Simulation summary

B3LYP-D4/C-PCM gives the second transition state in the aqueous cleavage of the Si-N bond of SiF2-NH in the ring SiF2NH(SiH2NH) (a cluster model of silicon nitride) by HF2⁻ (3 further explicit waters, etchant at 1 mol/L, associative path; at this point: 2 H transfers) a Si-N distance (bond to the leaving group) of 1.735 Å and a magnitude of the imaginary frequency of 970 cm-1.
B3LYP-D4/C-PCM predicts that the fifth transition state in the aqueous cleavage of the Si-N bond of Si(NH2)2F-N(SiH3)2 (a cluster model of silicon nitride) by HO2⁻ (keeping its O-O bond) (3 further explicit waters, etchant at 1 mol/L, associative path; at this point: Si-N breaks and H transfer) has a Si-N distance (bond to the leaving group) of 2.411 Å and a magnitude of the imaginary frequency of 100 cm-1.
B3LYP-D4/C-PCM gives the first transition state in the aqueous cleavage of the Si-N bond of Si(OH)2F-NHSiH3 (a cluster model of silicon nitride) by two HF (3 further explicit waters, etchant at 1 mol/L, its parts already together, associative path; at this point: Si-F forms) a Si-N distance (bond to the leaving group) of 1.818 Å, a magnitude of the imaginary frequency of 132 cm-1, a Si-F distance (forming bond) of 2.340 Å and an angle between the forming bond and the bond to the leaving group of 76 degrees.
ωB97X-D3(BJ) gives the product complex of the gas-phase ligand exchange Ru(Me-amd)2(CO)2 + SiH2I2 → Ru(Me-amd)I(CO)2 + SiH2IN(C(CH3)(NCH3))(CH3) (singlet; Me-amd: N,N'-dimethylacetamidinate) a Si-N distance (bond that the reaction forms) of 1.81 Å and a Si-N Mayer bond order (bond that the reaction forms) of 1.56.
B3LYP-D4/C-PCM predicts that TS1 for aqueous acid hydrolysis of the Si-N bond in the silicon nitride cluster SiF3-NHSiF3 with H3O⁺ (3 further explicit waters, etchant at 1 mol/L, associative path; at this point: Si-O forms) has a Si-N distance (bond to the leaving group) of 1.695 Å, a magnitude of the imaginary frequency of 125 cm-1, a Si-O distance (forming bond) of 2.257 Å and an angle between the forming bond and the bond to the leaving group of 80 degrees.
B3LYP-D4/C-PCM gives the second intermediate in the aqueous cleavage of the Si-N bond of Si(NH2)(OH)2-NH2 (a cluster model of silicon nitride) by HF with HCl (3 further explicit waters, etchant at 1 mol/L, its parts already together, associative path; at this point: adduct) a Si-N distance (bond to the leaving group) of 1.958 Å, a Si-F distance (new bond) of 1.686 Å and an angle between the new bond and the bond to the leaving group of 176 degrees.
B3LYP-D4/C-PCM gives the first intermediate in the aqueous cleavage of the Si-N bond of Si(OH)3-NHSi(CH3)3 (a cluster model of SiCN) by water (helped by H3PO4) (3 further explicit waters, etchant at 1 mol/L, associative path; at this point: adduct) a Si-N distance (bond to the leaving group) of 1.924 Å.
B3LYP-D4/C-PCM predicts that intermediate 2 for water attack cleaving the Si–N bond of SiF3–N(SiH3)2, a cluster model of silicon nitride, in aqueous solution (4 further explicit waters, in pure water, associative path; at this point: adduct) has a Si-N distance (bond to the leaving group) of 1.740 Å, a Si-O distance (new bond) of 1.677 Å and an angle between the new bond and the bond to the leaving group of 125 degrees.
B3LYP-D4/C-PCM gives the first intermediate formed when water, aided by NH3, cleaves the Si-N bond of the silicon nitride model cluster Si(NH2)F2-N(SiH3)2 in aqueous solution (3 further explicit waters, etchant at 1 mol/L, associative path; at this point: adduct) a Si-N distance (bond to the leaving group) of 1.742 Å, a Si-O distance (new bond) of 1.904 Å and an angle between the new bond and the bond to the leaving group of 89 degrees.
ωB97X-D3(BJ) predicts that the product complex of the gas-phase silylation Ni(Me-amd)2 + Si2H6 → Ni(Me-amd)(SiH3) + SiH3N(C(CH3)(NCH3))(CH3) (singlet; Me-amd: N,N'-dimethylacetamidinate) has a Si-N distance (bond that the reaction forms) of 1.77 Å and a Si-N Mayer bond order (bond that the reaction forms) of 0.95.
B3LYP-D4/C-PCM predicts that the third reaction intermediate for OH⁻-induced rupture of the Si-N bond in a SiF3-N(CH3)SiH3 cluster representing SiCN, in aqueous solution (3 further explicit waters, etchant at 1 mol/L, associative path; at this point: adduct) has a Si-N distance (bond to the leaving group) of 2.051 Å, a Si-O distance (new bond) of 1.590 Å and an angle between the new bond and the bond to the leaving group of 89 degrees.
B3LYP-D4/C-PCM predicts that the second transition state in the aqueous cleavage of the Si-N bond of SiF2-NH in the ring SiF2NH(SiH2NH)3 (a cluster model of silicon nitride) by water (3 further explicit waters, in pure water, associative path; at this point: H transfer) has a Si-N distance (bond to the leaving group) of 1.729 Å and a magnitude of the imaginary frequency of 442 cm-1.
B3LYP-D4/C-PCM predicts that the Si(NH2)3-NH2 cluster (model of silicon nitride) at the second transition state of aqueous Si-N cleavage by F⁻ (1 further explicit water, etchant at 1 mol/L, associative path; at this point: H transfer) has a Si-N distance (bond to the leaving group) of 1.912 Å and a magnitude of the imaginary frequency of 1046 cm-1.
ωB97X-D3(BJ) gives an intermediate of the gas-phase ligand exchange Sc(Me-amd)Cp2 + SiH2Cl2 → ScCp2Cl + SiH2ClN(C(CH3)(NCH3))(CH3) (singlet, with both the old and the new bonds; Me-amd: N,N'-dimethylacetamidinate) a Si-N distance (bond that the reaction forms) of 1.91 Å and a Si-N Mayer bond order (bond that the reaction forms) of 0.70.
B3LYP-D4/C-PCM predicts that the second transition state of water-phase Si-N scission in the silicon nitride model Si(NH2)3-N(SiH3)2 by a HF2⁻/NH4⁺ etchant (3 further explicit waters, etchant at 1 mol/L, its parts already together, associative path; at this point: H transfer) has a Si-N distance (bond to the leaving group) of 1.762 Å and a magnitude of the imaginary frequency of 1075 cm-1.
B3LYP-D4/C-PCM gives the second transition state in the aqueous cleavage of the Si-N bond of Si(OH)3-NHSi(OH)3 (a cluster model of silicon nitride) by HO2⁻ (keeping its O-O bond) (3 further explicit waters, etchant at 1 mol/L, associative path; at this point: H transfer) a Si-N distance (bond to the leaving group) of 1.918 Å and a magnitude of the imaginary frequency of 951 cm-1.
B3LYP-D4/C-PCM gives the third intermediate in the aqueous cleavage of the Si-N bond of SiF3-NHSiH3 (a cluster model of silicon nitride) by water (4 further explicit waters, in pure water, associative path; at this point: adduct) a Si-N distance (bond to the leaving group) of 1.977 Å, a Si-O distance (new bond) of 1.638 Å and an angle between the new bond and the bond to the leaving group of 93 degrees.
B3LYP-D4/C-PCM gives the first activated complex in the rupture of the Si–N bond of Si(OH)F2–NHSiH3 (a cluster mimicking silicon nitride) by H2PO4⁻ in aqueous medium (3 further explicit waters, etchant at 1 mol/L, associative path; at this point: Si-O forms) a Si-N distance (bond to the leaving group) of 1.702 Å, a magnitude of the imaginary frequency of 139 cm-1, a Si-O distance (forming bond) of 2.296 Å and an angle between the forming bond and the bond to the leaving group of 80 degrees.
B3LYP-D4/C-PCM predicts that the fifth intermediate in the aqueous cleavage of the Si-N bond of Si(NH2)2(OH)-N(SiH3)2 (a cluster model of silicon nitride) by HF with H3PO4 (3 further explicit waters, etchant at 1 mol/L, its parts already together, associative path; at this point: adduct) has a Si-N distance (bond to the leaving group) of 1.801 Å, a Si-F distance (new bond) of 1.697 Å and an angle between the new bond and the bond to the leaving group of 93 degrees.
B3LYP-D4/C-PCM predicts that the third intermediate in the aqueous cleavage of the Si-N bond of SiF3-NHSi(NH2)3 (a cluster model of silicon nitride) by acid hydrolysis with H3O⁺ (3 further explicit waters, etchant at 1 mol/L, associative path; at this point: adduct) has a Si-N distance (bond to the leaving group) of 1.967 Å, a Si-O distance (new bond) of 1.659 Å and an angle between the new bond and the bond to the leaving group of 88 degrees.
B3LYP-D4/C-PCM gives TS3 (SiF3-NHBH2 + HF, Si–N cleavage path, SiBN cluster model, aq.) (3 further explicit waters, etchant at 1 mol/L, associative path; at this point: Si-N breaks) a Si-N distance (bond to the leaving group) of 2.442 Å and a magnitude of the imaginary frequency of 122 cm-1.
B3LYP-D4/C-PCM predicts that INT2 of the aqueous F⁻ cleavage of the Si–N bond in the SiF3–NHSi(OH)3 silicon nitride model cluster (3 further explicit waters, etchant at 1 mol/L, associative path; at this point: adduct) has a Si-N distance (bond to the leaving group) of 1.785 Å, a Si-O distance (new bond) of 1.977 Å and an angle between the new bond and the bond to the leaving group of 90 degrees.
B3LYP-D4/C-PCM predicts that the first intermediate in the aqueous cleavage of the Si-N bond of SiH(OH)2-NHSiH3 (a cluster model of silicon nitride) by HF2⁻ with NH4⁺ (3 further explicit waters, etchant at 1 mol/L, its parts already together, associative path; at this point: adduct) has a Si-N distance (bond to the leaving group) of 1.736 Å, a Si-F distance (new bond) of 1.766 Å and an angle between the new bond and the bond to the leaving group of 89 degrees.
B3LYP-D4/C-PCM predicts that SiF3-N(SiH3)2 + F⁻ in water, first intermediate of Si-N bond cleavage (cluster model of silicon nitride) (6 further explicit waters, etchant at 1 mol/L, associative path; at this point: adduct) has a Si-N distance (bond to the leaving group) of 1.730 Å.
B3LYP-D4/C-PCM predicts that the third intermediate in the aqueous cleavage of the Si-N bond of SiF3-NHCH3 (a cluster model of SiCN) by F⁻ (3 further explicit waters, etchant at 1 mol/L, associative path; at this point: adduct) has a Si-N distance (bond to the leaving group) of 1.983 Å, a Si-O distance (new bond) of 1.749 Å and an angle between the new bond and the bond to the leaving group of 89 degrees.
B3LYP-D4/C-PCM predicts that the first transition state in the aqueous cleavage of the Si-N bond of Si(NHSiH3)2(OH)-NHSiH3 (a cluster model of silicon nitride) by water (helped by acetic acid) (3 further explicit waters, etchant at 1 mol/L, associative path; at this point: Si-O forms and H transfer) has a Si-N distance (bond to the leaving group) of 1.909 Å, a magnitude of the imaginary frequency of 90 cm-1, a Si-O distance (forming bond) of 2.261 Å and an angle between the forming bond and the bond to the leaving group of 178 degrees.
B3LYP-D4/C-PCM predicts that the third transition state in the aqueous cleavage of the Si-N bond of Si(OSiH3)2(NH2)-NHSiH3 (a cluster model of silicon oxynitride) by H2F3⁻ (3 further explicit waters, etchant at 1 mol/L, associative path; at this point: Si-F forms) has a Si-N distance (bond to the leaving group) of 1.899 Å, a magnitude of the imaginary frequency of 66 cm-1, a Si-F distance (forming bond) of 2.871 Å and an angle between the forming bond and the bond to the leaving group of 65 degrees.
B3LYP-D4/C-PCM gives the first transition state in the aqueous cleavage of the Si-N bond of Si(SiH3)3-NHSiH3 (a cluster model of silicon-rich nitride) by F⁻ (3 further explicit waters, etchant at 1 mol/L, associative path; at this point: Si-F forms) a Si-N distance (bond to the leaving group) of 1.771 Å, a magnitude of the imaginary frequency of 88 cm-1, a Si-F distance (forming bond) of 2.142 Å and an angle between the forming bond and the bond to the leaving group of 84 degrees.
ωB97X-D3(BJ) predicts that an intermediate of the gas-phase reaction Ti(N(CH3)2)4 + Si(NH2)4 → Ti(N(CH3)2)3(NH2) + Si(NH2)3(N(CH3)2) (singlet, with both the old and the new bonds; second reactant: a molecular model of an amino group; surface modeled: silicon nitride) has a Si-N distance (bond that the reaction forms) of 1.99 Å and a Si-N Mayer bond order (bond that the reaction forms) of 0.71.
B3LYP-D4/C-PCM predicts that the eighth transition state in the aqueous cleavage of the Si-N bond of SiF2-NH in the ring SiF2NH(SiH2NH)3 (a cluster model of silicon nitride) by water (helped by H3PO4) (3 further explicit waters, etchant at 1 mol/L, associative path; at this point: H transfer) has a Si-N distance (bond to the leaving group) of 1.849 Å and a magnitude of the imaginary frequency of 967 cm-1.
B3LYP-D4/C-PCM gives the second intermediate in the aqueous cleavage of the Si-N bond of SiCl(OH)2-NHSiH3 (a cluster model of nitride with leftover Cl) by HF2⁻ with NH4⁺ (3 further explicit waters, etchant at 1 mol/L, its parts already together, associative path; at this point: adduct) a Si-N distance (bond to the leaving group) of 1.909 Å, a Si-F distance (new bond) of 1.628 Å and an angle between the new bond and the bond to the leaving group of 90 degrees.
B3LYP-D4/C-PCM gives the fourth transition state in the aqueous cleavage of the Si-N bond of SiF3-NHSi(NH2)3 (a cluster model of silicon nitride) by water (3 further explicit waters, in pure water, associative path; at this point: Si-N breaks and H transfer) a Si-N distance (bond to the leaving group) of 2.069 Å and a magnitude of the imaginary frequency of 868 cm-1.